EAM (force field) run on PtNi2Cu3 (space group P-6m2) finished: B0 = 140 GPa
PET-MAD-S 1.6+D3(BJ) (machine-learned potential) run on Na3LuBr6 (space group R3) finished: B0 = 21 GPa
DFT (PBEsol) run on CuIn4AlS8 (space group P-42m) finished: B0 = 36 GPa
PET-OMat-S (machine-learned potential) run on Co2FeCu7 (space group Pm) finished: B0 = 150 GPa